Simulation summary

PET-OMAD-S (machine-learned potential) predicts that HfZr3C3N in R3m has a B_0 of 226 GPa. MACE-MPA-0 (machine-learned potential) gives β-tin Si in I41/amd a B_0 of 100 GPa. Experiment gives Si (Fd-3m) a bulk modulus of 99 GPa (experimental reference value). r²SCAN predicts that Co3ZnC in Pm-3m (remark: doubtful) has a B_0 of 176 GPa. LDA gives AlGa2Sb3 in P3m1 a B_0 of 56 GPa. PET-MAD-S 1.6 (machine-learned potential) predicts that beta-NiZn in Pm-3m has a B_0 of 152 GPa. PBEsol gives Y4As2Se3 in P-6m2 a B_0 of 61 GPa. PBE gives Li2TaAsO6 in R-3 a B_0 of 161 GPa. rev-vdW-DF2 predicts that BaMg2Sb2 in P-3m1 has a B_0 of 36 GPa.